Simulation summary

MgZnHfO4 (P4_122) by r²SCAN -> shear modulus G 76 GPa, elastic modulus 195 GPa